1. Si-terminated NiSi2(111)/Si-terminated 3C-SiC(111) coincidence interface with Cl on the Ni site, areal solute density 1/1.13 nm⁻², commensurate 9:13 surface cells, θ = 13.9°, ε(SiC) = 2.9%, 2.9%: r²SCAN (remark: not checked against measurements; an idealized interface, with no sites tried inside the SiC; the conductor would break within itself first; includes a transfer of charge that parted faces wouldn't have) FS segregation energy on the SiC side of the fracture with respect to substitutional solute in bulk NiSi2 (negative favors segregation) -6.66 eV